Benchmark for ErBe13 (Fm-3c)

Density
- calculated, DFT-r2SCAN: 3.62 g/cm³
- lab: 3.543 g/cm³ (X-ray density)